Simulation summary

crystal, functional, remark, result
W (110) on a TaN-terminated Ta2N (−12−11) substrate, r2SCAN+rVV10, -, reversible work per unit area to separate the interface into two free surfaces 4.82 J/m²; work of adhesion (lesser of the work of separation and twice the metal surface energy) 4.82 J/m²; contact angle 76.5 °; equilibrium interfacial distance d_0 2.28 angstrom
tetragonal TiAl (110) on top of cubic SrTiO3 (100), r2SCAN+rVV10, this method failed a lab check: work of separation, work per unit area to separate the interface into two free surfaces 2.44 J/m²
trigonal Ta2C (0001) on top of trigonal HfTe2 (0001), r2SCAN+rVV10, -, work per unit area to separate the interface into two free surfaces 1.58 J/m²; shortest nearest-neighbour distance across the interface 2.77 angstrom; contact potential difference Φ(Ta2C) − Φ(HfTe2) 0.232 eV
rutile RuO2 (110) on top of fcc Ag (100), r2SCAN+rVV10, -, work per unit area to separate the interface into two free surfaces 1.51 J/m²; shortest nearest-neighbour distance across the interface 2.06 angstrom; contact potential difference Φ(RuO2) − Φ(Ag) 1.22 eV